First-principles data

interface between Y and InAs(110) by DFT-r2SCAN => γ_int -3.99 J/m^2